Simulation summary

crystal  case  functional  remark  result
5-layer stack of BN in Ab Ca Ab Bc Ca stacking  sites lettered from the bottom, anions in capitals  rev-vdW-DF2  not checked against measurements  mean electrostatic potential at layer 2's atoms minus layer 1's (from the bottom) -102.9 mV; mean electrostatic potential at layer 3's atoms minus layer 2's (from the bottom) 137.7 mV; mean electrostatic potential at layer 4's atoms minus layer 3's (from the bottom) 140.2 mV; mean electrostatic potential at layer 5's atoms minus layer 4's (from the bottom) 108.1 mV
4-layer stack of H-MoTe2 in AbA CaC BcB CbC stacking  sites lettered from the bottom, anions in capitals  HSE06 on r2SCAN+rVV10 geometries  not checked against measurements  mean electrostatic potential at layer 2's atoms minus layer 1's (from the bottom) 59.1 mV; mean electrostatic potential at layer 3's atoms minus layer 2's (from the bottom) 52.1 mV; mean electrostatic potential at layer 4's atoms minus layer 3's (from the bottom) -7.4 mV
6-layer WS2 slab with the stacking sequence AbA BcB CaC AbA BcB CaC  sites lettered from the bottom, anions in capitals  HSE06 on r2SCAN+rVV10 geometries  not checked against measurements  mean electrostatic potential at layer 2's atoms minus layer 1's (from the bottom) -41.7 mV; mean electrostatic potential at layer 3's atoms minus layer 2's (from the bottom) -49.3 mV; mean electrostatic potential at layer 4's atoms minus layer 3's (from the bottom) -49.7 mV; mean electrostatic potential at layer 5's atoms minus layer 4's (from the bottom) -49.7 mV; mean electrostatic potential at layer 6's atoms minus layer 5's (from the bottom) -54.4 mV
5L MoS2 (AbA BcB AbA BaB AbA)  sites lettered from the bottom, anions in capitals  r2SCAN+rVV10  not checked against measurements  mean electrostatic potential at layer 2's atoms minus layer 1's (from the bottom) -46.0 mV; electron transfer upward from layer 1 to layer 2 1.70 ×10¹² cm⁻²; mean electrostatic potential at layer 3's atoms minus layer 2's (from the bottom) 54.6 mV; electron transfer upward from layer 2 to layer 3 -1.78 ×10¹² cm⁻²; mean electrostatic potential at layer 4's atoms minus layer 3's (from the bottom) -0.6 mV; electron transfer upward from layer 3 to layer 4 0.03 ×10¹² cm⁻²
4L WSe2 (AbA-CaC-BcB-CbC)  sites lettered from the bottom, anions in capitals  rev-vdW-DF2  not checked against measurements  mean electrostatic potential at layer 2's atoms minus layer 1's (from the bottom) 62.1 mV; mean electrostatic potential at layer 3's atoms minus layer 2's (from the bottom) 52.6 mV; mean electrostatic potential at layer 4's atoms minus layer 3's (from the bottom) -9.2 mV